Simulation summary

r2SCAN predicts that Ni$_{3}$ScSi$_{2}$ (C2/m, #12) (remark: the magnetic order is undecided) has a maximum local moment m$_{max}$ of 0.17 μ_B, a saturation magnetic polarisation J$_{s}$ of 0.03 T, an unsigned degree of spin polarisation at E$_{F}$ of 5 % and an energy gain of the FM state over the most stable alternative spin configuration of 3 meV per magnetic atom.
r2SCAN predicts that Mn$_{4}$YB$_{4}$ (P2/c, #13) has a maximum local moment m$_{max}$ of 2.16 μ_B, a saturation magnetic polarisation J$_{s}$ of 0.00 T, an unsigned degree of spin polarisation at E$_{F}$ of 0.00 % and an energy gain of the FM state over the most stable alternative spin configuration of -8 meV per magnetic atom.